First-principles data

GGA-PBEsol gives a germanium atom occupying an aluminum lattice site in AlN2Y in P-4m2, tetragonal (sublattice concentration 1/8) a substitutional energy of 2.85 eV.
N12 predicts that a (10-10)-oriented D019 Ir3Mo surface (14.2 Å thick film) has an electron work function of 4.60 eV.
r2SCAN meta-GGA gives C2GaMn4Zn in P-6m2, hexagonal (remark: doubtful) a single-crystal elastic constant C44 of 98.98 GPa, a Voigt-Reuss-Hill Poisson ratio ν_VRH of 0.217, a longitudinal sound velocity vl (polycrystalline) of 6.266 km s⁻¹, a shear sound speed (polycrystalline) of 3.768 km s⁻¹ and a Debye temperature (elastic) of 553.2 K.
r²SCAN+SOC gives a (110)-oriented InPdPtZr surface in F-43m, cubic (6.9 Å thick film) an electron work function of 4.12 eV.